DFT results

Hg2 K2 Sb2 Se1 Te5 (space group Pmn2_1, #31) by G0W0@r²SCAN (with r²SCAN's spin-orbit coupling added) → theoretical smallest direct gap from G0W0 with spin-orbit coupling 1.61 eV, theoretical difference between the direct and fundamental band gaps (G0W0+SOC) 0.00 eV
RbNa2Sc(PO4)2 (space group P-3m1) by G0W0@r²SCAN (with r²SCAN's spin-orbit coupling added) → theoretical smallest direct gap from G0W0 with spin-orbit coupling 8.16 eV, theoretical difference between the direct and fundamental band gaps (G0W0+SOC) 0.19 eV
Ge3 O8 Sn1 (space group Immm, #71) by G0W0@r²SCAN (with r²SCAN's spin-orbit coupling added) → theoretical smallest direct gap from G0W0 with spin-orbit coupling 3.88 eV, theoretical difference between the direct and fundamental band gaps (G0W0+SOC) 0.00 eV
BiInP2S6 (space group R3) by G0W0@r²SCAN (with r²SCAN's spin-orbit coupling added) → theoretical smallest direct gap from G0W0 with spin-orbit coupling 2.29 eV, theoretical difference between the direct and fundamental band gaps (G0W0+SOC) 0.07 eV
O6 S1 Ti2 Tl6 (space group P2_1/m, #11) by G0W0@r²SCAN (with r²SCAN's spin-orbit coupling added) → theoretical smallest direct gap from G0W0 with spin-orbit coupling 2.47 eV, theoretical difference between the direct and fundamental band gaps (G0W0+SOC) 0.37 eV
silica (space group P2_12_12_1, #19) by G0W0@r²SCAN → theoretical smallest direct gap from G0W0 with spin-orbit coupling 9.60 eV, theoretical difference between the direct and fundamental band gaps (G0W0+SOC) 0.00 eV
Sn2SiS4 (space group P21) by G0W0@r²SCAN (with r²SCAN's spin-orbit coupling added) → theoretical smallest direct gap from G0W0 with spin-orbit coupling 2.81 eV, theoretical difference between the direct and fundamental band gaps (G0W0+SOC) 0.25 eV
Ca1 Te2 Tl2 (space group R-3m, #166) by G0W0@r²SCAN (with r²SCAN's spin-orbit coupling added) → theoretical smallest direct gap from G0W0 with spin-orbit coupling 1.63 eV, theoretical difference between the direct and fundamental band gaps (G0W0+SOC) 0.39 eV